Calculated properties

crystal, space group, system, theory, remark, result
InAl5P6, Pmm2, on the lattice of InAl5As6, HSE06@PBE, -, computed band gap 2.32 eV
SnSiC2, P63mc, "ε_[0001] = -1.5%, uniaxial", B3LYP, -, computed smallest valence-to-conduction band gap at the same k-point 3.674 eV
copper indium fluoride CuInF4, Cmmm, -, PBE+U, -, maximum atom-resolved spin moment 0.132 Bohr magnetons
cesium potassium chloride CsKCl2, R-3m, under biaxial strain of +1% in the (0001) plane, DFT (PBEsol), -, cell volume per atom 35.8 A^3/atom
zinc arsenide Zn3As2, Pn-3m, -, PBE+D3(BJ), doubtful, DOS within ~0.2 eV of EF 0.171 states/eV per atom
Al2SbAs, Pmn21, -, MACE-MPA-0 (machine-learned potential), -, lowest zone-center optical phonon frequency (negative if imaginary) 63.07 cm^-1
TaPtSe2Te2, P3m1, -, LDA (VWN), -, DOS within ~0.2 eV of EF 0.490 states/eV per atom
KCrP2O7, C2, -, DFT (PBEsol), -, maximum atom-resolved spin moment 2.803 Bohr magnetons